| crystal | symmetry | case | method | result |
|---|---|---|---|---|
| GeLaPd2Si | I4mm, #107 | - | vdW-DF3-opt2 | density of states within about 0.2 eV of the Fermi level 0.533 states/eV per atom |
| AsCZr2 | R3m, #160 | - | HSE06 hybrid DFT | density of states within about 0.2 eV of the Fermi level 0.423 states/eV per atom; mean Fermi velocity 4.656 10⁵ m/s |
| EuRhGa | P4/nmm | - | LDA+U | density of states within about 0.2 eV of the Fermi level 0.446 states/eV per atom; spin polarisation near the Fermi level 41.08 %; largest spin moment on one atom 6.756 μB |
| Al2InP2Sb | P3m1, #156 | - | WC | density of states within about 0.2 eV of the Fermi level 0.157 states/eV per atom |
| AuMoNbTa | F-43m, #216 | - | r2SCAN meta-GGA | density of states within about 0.2 eV of the Fermi level 0.762 states/eV per atom; mean Fermi velocity 4.009 10⁵ m/s; Drude plasma energy (mean over directions) 4.423 eV; resistivity times mean free path, ρλ (mean over directions) 10.54 10⁻¹⁶ Ω m² |
| Al2BaCdSi | Imm2, #44 | - | SCAN+rVV10 | density of states within about 0.2 eV of the Fermi level 0.231 states/eV per atom |
| Mn2CoSn | F-43m | -2.4% uniaxial strain along [111] | revTPSS | density of states within about 0.2 eV of the Fermi level 1.047 states/eV per atom; mean Fermi velocity 2.452 10⁵ m/s; spin polarisation near the Fermi level -55.80 %; largest spin moment on one atom 3.337 μB |
| zincblende CoN | - | external pressure of 9 GPa | HISS | density of states within about 0.2 eV of the Fermi level 0.590 states/eV per atom; mean Fermi velocity 5.849 10⁵ m/s |